ordered Hf<sub>0.5</sub>Zr<sub>0.5</sub>Re<sub>2</sub> (space group P6<sub>3</sub>mc) was studied in rSCAN (remark: doubtful: it includes the strain energy of another functional's geometry), where its E<sub>mix</sub> (ref. HfRe<sub>2</sub> and ZrRe<sub>2</sub>, both P63/mmc) equals 1.700 meV/atom.